W2Rh (I4/mmm) by r²SCAN → density of states at the Fermi level 0.35 per eV per atom
GaCoSc (C2/m) by r²SCAN → Ga 4p orbital occupancy per atom 2.6, DOS-weighted average of E − EF over occupied Ga 4p states -2.88 eV
TiF4 (titanium tetrafluoride) (C2/c) by r2SCAN+rVV10 → dE_g/dP -46.0 meV/GPa, calculated band gap volume deformation potential 0.85 eV, calculated derivative of the smallest direct gap with respect to ln V 0.73 eV, bulk modulus −V(∂P/∂V) 18.6 GPa
ULa2N4 (Pbam) by r²SCAN → electron effective mass me* along the c direction 2.0 mₑ, me* along a 2.2 mₑ, electron effective mass along [010] 12 mₑ
cubic cesium silver antimony bromide by HSE → calculated bandgap energy 1.48 eV [measured: band gap 1.64 eV (double perovskite, indirect)]
Rb2Ag2SiS4 (C2/c) by r2SCAN+rVV10 → formation energy relative to the convex hull 0.0 meV/atom, cohesive energy Ec 3.71 eV per atom, density ρ 3.96 g/cm^3
Pt3La2 (Immm) by r²SCAN → average La Bader charge 1.59 e, average Pt Bader charge -1.06 e
Mn2N (dimanganese nitride) (P4_2/mnm) by r²SCAN → real permittivity ε′ at 633 nm 6.6, ε2 at 633 nm 18